* SrZrN2 [R-3m], -0.8% biaxial strain in the (0001) plane: DFT-LDA E(ε) − E(0) 2.489 meV/atom, ⟨σ∥⟩ (tension positive) -3.239 GPa
* TlTaO4 [Cmc2_1], +1.6% biaxial strain in the (001) plane, other dimensions held: MACE-MPA-0 (machine-learned potential) E(ε) − E(0) 6.279 meV/atom, ⟨σ∥⟩ (tension positive) 4.258 GPa